Calculated properties

[ωB97M-V/SMD//B3LYP-D4] HF/AcOH-induced Si–O scission in Si(OH)₂F-OSi(OH)₃ (a cluster mimicking SiO₂) in aqueous medium, 3 additional explicit water molecules, 1 M preassociated etchant, associative pathway (remark: this method missed its lab check): Gibbs energy barrier at 25 °C (largest rise from the reactants or any minimum reached first) = 34.0 kJ/mol, log10 of the Eyring rate per bond in s⁻¹ (25 °C, 1 mol/L of preassociated etchant) = 6.8
[ωB97M-V/SMD//B3LYP-D4] Ge(SiH₃)₂F-SiH₃ + HO₂⁻ reaction in aqueous solution (Ge–Si bond oxidation, SiGe cluster model), multistep oxidation in 1 M etchant with 3 extra explicit solvent waters (remark: this method missed its lab check; ωB97M-V's barriers for Ge and SiGe are far above those from measured etch rates): Gibbs energy barrier at 25 °C (largest rise from the reactants or any minimum reached first, even off the path) = 39.7 kJ/mol, log10 of the Eyring rate per bond in s⁻¹ (25 °C, 1 mol/L of etchant) = 5.8
[ωB97M-V/SMD//B3LYP-D4] aqueous cleavage of the Si-N bond of Si(OH)3-NH2 (a cluster model of silicon nitride) by NH2OH (by its O), 3 additional explicit water molecules, 1 M etchant, associative mechanism (remark: this method missed its lab check; ωB97M-V's Si-N barriers are far below those from measured etch rates): Gibbs energy barrier at 25 °C (largest rise from the reactants or any minimum reached first) = 50.3 kJ/mol, log10 of the Eyring rate per bond in s⁻¹ (25 °C, 1 mol/L of etchant) = 4.0, log10 of the second-order Eyring rate constant per bond in L mol⁻¹ s⁻¹ (25 °C, dilute limit) = 4.0
[ωB97M-V/C-PCM//B3LYP-D4] the aqueous cleavage of the Si-Ge bond of Si(GeH3)F2-GeH3 (a cluster model of SiGe) by HF, 3 further explicit waters, etchant at 1 mol/L, associative path (remark: this method missed its lab check; ωB97M-V's barriers for Ge and SiGe are far above those from measured etch rates): Gibbs energy barrier at 25 °C (largest rise from the reactants or any minimum reached first) = 76.2 kJ/mol, log10 of the Eyring rate per bond in s⁻¹ (25 °C, 1 mol/L of etchant) = -0.6
[PBE0-D3(BJ)/SMD//B3LYP-D4] Zr-O bond breaking by HBr(aq) in ZrO₂ modeled as a Zr(OH)₃-OZr(OH)₃ cluster, 3 extra explicit H2O, [preassociated etchant] = 1 M, via initial coordination of the entering group to the metal (remark: this method missed its lab check; the metal has fewer neighbors than in many solids, so may react far more easily than its film; the metal may hold too few waters; ωB97M-V's barriers on metals are below measured ones; forms with a further bridge, which can be much lower, were left out): Gibbs energy barrier at 25 °C (largest rise from the reactants or any minimum reached first) = 44.1 kJ/mol, log10 of the Eyring rate per bond in s⁻¹ (25 °C, 1 mol/L of preassociated etchant) = 5.1
[ωB97M-V/SMD//B3LYP-D4] aqueous oxidation of the Ge-Si bond of GeH-Si at a corner of a ten-atom cage cut from silicon and capped with H, as on a (111) face, with Si elsewhere (a cluster model of SiGe) by HO2⁻, multistep oxidation in 1 M etchant with 3 extra explicit solvent waters (remark: this method missed its lab check; ωB97M-V's barriers for Ge and SiGe are far above those from measured etch rates): Gibbs energy barrier at 25 °C (largest rise from the reactants or any minimum reached first) = 43.4 kJ/mol, log10 of the Eyring rate per bond in s⁻¹ (25 °C, 1 mol/L of etchant) = 5.2, log10 of the second-order Eyring rate constant per bond in L mol⁻¹ s⁻¹ (25 °C, dilute limit) = 5.2
[PBE0-D3(BJ)/SMD//B3LYP-D4] neutral Si–N hydrolysis of Si(NH₂)₃-NHSi(OH)₃ (Si3N4 cluster model) in water, pure water, 3 explicit water molecules added, via the associative pathway (remark: this method missed its lab check; probably overstates the barrier, as another protonated group would leave first; ωB97M-V's Si-N barriers are far below those from measured etch rates): Gibbs energy barrier at 25 °C (largest rise from the reactants or any minimum reached first, even off the path) = 51.8 kJ/mol, log10 of the Eyring rate per bond in s⁻¹ (25 °C, in pure water) = 3.7
[r2SCAN-D4/SMD//B3LYP-D4] Si–C bond cleavage in the SiC or SiCO cluster model Si(OH)F₂-CH₂SiH₃ by HF₂⁻ in aqueous solution, 3 additional explicit water molecules, 1 M etchant, associative mechanism (remark: this method missed its lab check; B3LYP-D4 and ωB97M-V disagree, so the saddle may be misplaced): Gibbs energy barrier at 25 °C (largest rise from the reactants or any minimum reached first) = 93.7 kJ/mol, log10 of the Eyring rate per bond in s⁻¹ (25 °C, 1 mol/L of etchant) = -3.6
[r2SCAN-D4/SMD//B3LYP-D4] the aqueous cleavage of the Si-N bond of Si(NHSiH3)F2-NHSiH3 (a cluster model of silicon nitride) by H3PO4, 3 further explicit waters, etchant at 1 mol/L, an alternative to the lowest path found, associative path (remark: this method missed its lab check; ωB97M-V's Si-N barriers are far below those from measured etch rates): Gibbs energy barrier at 25 °C (largest rise from the reactants or any minimum reached first) = 29.1 kJ/mol
[LC-ωPBE-D3(BJ)/SMD//B3LYP-D4] Si-C bond-breaking step in wet etching of low-k OSG (modeled by the SiF₃-CH₃ cluster) by aqueous F⁻, 4 additional explicit water molecules, 1 M etchant, associative mechanism (remark: this method missed its lab check): Gibbs energy barrier at 25 °C (largest rise from the reactants or any minimum reached first) = 122.2 kJ/mol, log10 of the Eyring rate per bond in s⁻¹ (25 °C, 1 mol/L of etchant) = -8.6
[PBE0-D3(BJ)/SMD//B3LYP-D4] HF₂⁻-mediated B–N bond scission in the SiBN model cluster B(OH)₂-NHSiH₃ in water, 3 additional explicit waters, etchant concentration 1 mol/L, associative mechanism, alternative to the lowest-energy path located (remark: this method missed its lab check): Gibbs energy barrier at 25 °C (largest rise from the reactants or any minimum reached first) = 85.4 kJ/mol
[r2SCAN-D4/SMD//B3LYP-D4] the aqueous oxidation of the Ga-As bond of GaCl2(H2O)-AsH2 (a cluster model of GaAs) by H2O2, 3 further explicit waters, etchant at 1 mol/L, an alternative to the lowest path found, multistep oxidation (remark: this method missed its lab check; the metal has fewer neighbors than in many solids, so may react far more easily than its film; the metal may hold too few waters; ωB97M-V's barriers on metals are below measured ones): Gibbs energy barrier at 25 °C (largest rise from the reactants or any minimum reached first) = 43.9 kJ/mol
[ωB97M-V/SMD//B3LYP-D4] the aqueous cleavage of the Si-Ge bond of SiH(GeH3)(SiH3)-GeH3 (a cluster model of SiGe) by HF, 3 further explicit waters, etchant at 1 mol/L, associative path (remark: this method missed its lab check; ωB97M-V's barriers for Ge and SiGe are far above those from measured etch rates): Gibbs energy barrier at 25 °C (largest rise from the reactants or any minimum reached first) = 104.0 kJ/mol, log10 of the Eyring rate per bond in s⁻¹ (25 °C, 1 mol/L of etchant) = -5.4, log10 of the second-order Eyring rate constant per bond in L mol⁻¹ s⁻¹ (25 °C, dilute limit) = -5.4
[ωB97M-V/C-PCM//B3LYP-D4] the aqueous cleavage of the Si-O bond of SiH2(OSiH3)-OSiH3 (a cluster model of hydrogen silsesquioxane) by OH⁻, 3 further explicit waters, etchant at 1 mol/L, associative path (remark: this method missed its lab check): Gibbs energy barrier at 25 °C (largest rise from the reactants or any minimum reached first) = 44.2 kJ/mol, log10 of the Eyring rate per bond in s⁻¹ (25 °C, 1 mol/L of etchant) = 5.0
[LC-ωPBE-D3(BJ)/SMD//B3LYP-D4] the aqueous cleavage of the Ga-Sb bond of Ga(OH)2(H2O)-SbH2 (a cluster model of GaSb) by HF, 3 further explicit waters, etchant at 1 mol/L, an alternative to the lowest path found, direct path with no adduct (remark: this method missed its lab check; the metal has fewer neighbors than in many solids, so may react far more easily than its film; the metal may hold too few waters; ωB97M-V's barriers on metals are below measured ones): Gibbs energy barrier at 25 °C (largest rise from the reactants or any minimum reached first) = 109.5 kJ/mol
[DLPNO-CCSD(T)/CBS//B3LYP-D4 plus ωB97M-V/SMD solvation] the aqueous cleavage of the Al-N bond of Al(OH)2(H2O)-NHAl(OH)2(H2O) (a cluster model of AlN) by F⁻, 3 further explicit waters, etchant at 1 mol/L, a path on which the metal first binds the new group (remark: this method missed its lab check; the metal has fewer neighbors than in many solids, so may react far more easily than its film; the metal may hold too few waters; ωB97M-V's barriers on metals are below measured ones; forms with a further bridge, which can be much lower, were left out): Gibbs energy barrier at 25 °C (largest rise from the reactants or any minimum reached first) = 55.0 kJ/mol, log10 of the Eyring rate per bond in s⁻¹ (25 °C, 1 mol/L of etchant) = 3.1
[ωB97M-V/C-PCM//B3LYP-D4] Ge-H bond cleavage in Ge(SiH₃)₂(OH)-H (SiGe cluster model) by aqueous OH⁻, 3 further explicit waters, etchant at 1 mol/L, a second alternative to the lowest path found, direct path with no adduct (remark: this method missed its lab check; ωB97M-V's barriers for Ge and SiGe are far above those from measured etch rates): Gibbs energy barrier at 25 °C (largest rise from the reactants or any minimum reached first) = 108.0 kJ/mol
[r2SCAN-D4/SMD//B3LYP-D4] neutral Si–N hydrolysis of Si(OH)₃-N(SiH₃)₂ (Si3N4 cluster model) in water, pure water, 3 explicit water molecules added, via the associative pathway (remark: this method missed its lab check; ωB97M-V's Si-N barriers are far below those from measured etch rates): Gibbs energy barrier at 25 °C (largest rise from the reactants or any minimum reached first) = 87.9 kJ/mol, log10 of the Eyring rate per bond in s⁻¹ (25 °C, in pure water) = -2.6
[r2SCAN-D4/SMD//B3LYP-D4] Ge–O bond cleavage in Ge(GeH₃)₃–OH (germanium cluster model) by HF in aqueous solution, with 3 extra water molecules treated explicitly, 1 mol L⁻¹ etchant, direct pathway involving no adduct (remark: this method missed its lab check): Gibbs energy barrier at 25 °C (largest rise from the reactants or any minimum reached first) = 65.4 kJ/mol, log10 of the Eyring rate per bond in s⁻¹ (25 °C, 1 mol/L of etchant) = 1.3
[LC-ωPBE-D3(BJ)/SMD//B3LYP-D4] aqueous cleavage of the Si-O bond of Si(OSi(OH)3)F2-OSi(OH)3 (a cluster model of SiO2) by HF, 3 additional explicit water molecules, 1 M etchant, associative mechanism (remark: this method missed its lab check): Gibbs energy barrier at 25 °C (largest rise from the reactants or any minimum reached first) = 40.2 kJ/mol, log10 of the Eyring rate per bond in s⁻¹ (25 °C, 1 mol/L of etchant) = 5.8
[LC-ωPBE-D3(BJ)/SMD//B3LYP-D4] the aqueous cleavage of the In-As bond of InCl2(H2O)-AsH2 (a cluster model of InAs) by HF, 3 further explicit waters, etchant at 1 mol/L, a path on which the metal first binds the new group (remark: this method missed its lab check; the metal has fewer neighbors than in many solids, so may react far more easily than its film; the metal may hold too few waters; ωB97M-V's barriers on metals are below measured ones): Gibbs energy barrier at 25 °C (largest rise from the reactants or any minimum reached first) = 50.5 kJ/mol, log10 of the Eyring rate per bond in s⁻¹ (25 °C, 1 mol/L of etchant) = 3.9
[LC-ωPBE-D3(BJ)/SMD//B3LYP-D4] Si–N bond-breaking step in wet etching of silicon nitride by aqueous H₃PO₄ (Si(NH₂)-NH at one corner of a Si₄(NH)₆ cage cluster, H at the others), 3 additional explicit waters, etchant concentration 1 mol/L, associative mechanism, alternative to the lowest-energy path located (remark: this method missed its lab check; ωB97M-V's Si-N barriers are far below those from measured etch rates): Gibbs energy barrier at 25 °C (largest rise from the reactants or any minimum reached first) = 24.1 kJ/mol
[PBE0-D3(BJ)/SMD//B3LYP-D4] cleavage of the Si-N bond in Si(NHSiH₃)₂(OH)-NHSiH₃ (Si3N4 cluster model) by aqueous HF in the presence of H₃PO₄, 3 further explicit waters, etchant at 1 mol/L, its parts already together, a second alternative to the lowest path found, associative path (remark: this method missed its lab check; ωB97M-V's Si-N barriers are far below those from measured etch rates): Gibbs energy barrier at 25 °C (largest rise from the reactants or any minimum reached first) = 50.7 kJ/mol
[ωB97M-V/C-PCM//B3LYP-D4] aqueous cleavage of the Si-N bond of Si(NHSiH3)3-NH2 (a cluster model of silicon nitride) by NH2OH (by its O), 3 additional explicit water molecules, 1 M etchant, associative mechanism (remark: this method missed its lab check; ωB97M-V's Si-N barriers are far below those from measured etch rates): Gibbs energy barrier at 25 °C (largest rise from the reactants or any minimum reached first) = 87.0 kJ/mol, log10 of the Eyring rate per bond in s⁻¹ (25 °C, 1 mol/L of etchant) = -2.4
[r2SCAN-D4/SMD//B3LYP-D4] aqueous oxidation of the Si-Si bond of SiH2(OH)-SiH2BH3⁻ (a cluster model of boron-doped silicon) by peracetic acid, 3 additional explicit water molecules, 1 M etchant, single-step oxidation, alternative to the lowest pathway found (remark: this method missed its lab check): Gibbs energy barrier at 25 °C (largest rise from the reactants or any minimum reached first) = 49.1 kJ/mol
[ωB97M-V/C-PCM//B3LYP-D4] the aqueous cleavage of the Si-O bond of Si(OH)2F-OSiH3 (a cluster model of SiO2) by NH2OH (by its O), 3 further explicit waters, etchant at 1 mol/L, an alternative to the lowest path found, associative path (remark: this method missed its lab check): Gibbs energy barrier at 25 °C (largest rise from the reactants or any minimum reached first) = 91.1 kJ/mol
[PBE0-D3(BJ)/SMD//B3LYP-D4] Si–H oxidation reaction between Si(OH)₂F-H and H₂O₂ in water, multistep oxidation in 1 M etchant with 3 extra explicit solvent waters (remark: this method missed its lab check): Gibbs energy barrier at 25 °C (largest rise from the reactants or any minimum reached first) = 90.2 kJ/mol, log10 of the Eyring rate per bond in s⁻¹ (25 °C, 1 mol/L of etchant) = -3.0
[ωB97M-V/SMD//B3LYP-D4] Ta-O bond breaking by H₂SO₄(aq) in Ta₂O₅ modeled as a TaO(OH)₂-OTaO(OH)₂ cluster, 3 extra explicit H2O, [preassociated etchant] = 1 M, via initial coordination of the entering group to the metal (remark: this method missed its lab check; the metal has fewer neighbors than in many solids, so may react far more easily than its film; the metal may hold too few waters; ωB97M-V's barriers on metals are below measured ones; forms with a further bridge, which can be much lower, were left out): Gibbs energy barrier at 25 °C (largest rise from the reactants or any minimum reached first) = 60.2 kJ/mol, log10 of the Eyring rate per bond in s⁻¹ (25 °C, 1 mol/L of preassociated etchant) = 2.3
[ωB97M-V/C-PCM//B3LYP-D4] the aqueous cleavage of the Si-O bond of Si(CH=CH2)(OH)2-OSiH3 (a cluster model of a low-k film or a silane's monolayer) by acid hydrolysis with H3O⁺, 3 further explicit waters, etchant at 1 mol/L, associative path (remark: this method missed its lab check; a structure keeps a stray imaginary mode; probably too high, as the hydronium must stay beside the bond): Gibbs energy barrier at 25 °C (largest rise from the reactants or any minimum reached first) = 87.4 kJ/mol, log10 of the Eyring rate per bond in s⁻¹ (25 °C, 1 mol/L of etchant) = -2.5
[r2SCAN-D4/SMD//B3LYP-D4] aqueous oxidation of the Si-Si bond of SiH-Si across the dimer of a nine-atom cage cut from Si(100) and capped with H (a cluster model of silicon) by H2O2, 3 additional explicit water molecules, 1 M etchant, single-step oxidation, alternative to the lowest pathway found (remark: this method missed its lab check): Gibbs energy barrier at 25 °C (largest rise from the reactants or any minimum reached first) = 88.9 kJ/mol
[ωB97M-V/SMD//B3LYP-D4] splitting of Ge(OH)₃-H at the Ge-H bond by F⁻ under aqueous conditions, 3 additional explicit waters, etchant concentration 1 mol/L, associative mechanism, alternative to the lowest-energy path located (remark: this method missed its lab check; ωB97M-V's barriers for Ge and SiGe are far above those from measured etch rates): Gibbs energy barrier at 25 °C (largest rise from the reactants or any minimum reached first) = 160.3 kJ/mol
[PBE0-D3(BJ)/SMD//B3LYP-D4] the aqueous cleavage of the Ge-H bond of Ge(SiH3)(OH)2-H (a cluster model of SiGe) by HF, 3 further explicit waters, etchant at 1 mol/L, direct path with no adduct (remark: this method missed its lab check; a lower path may exist; ωB97M-V's barriers for Ge and SiGe are far above those from measured etch rates): Gibbs energy barrier at 25 °C (largest rise from the reactants or any minimum reached first) = 106.0 kJ/mol, log10 of the Eyring rate per bond in s⁻¹ (25 °C, 1 mol/L of etchant) = -5.8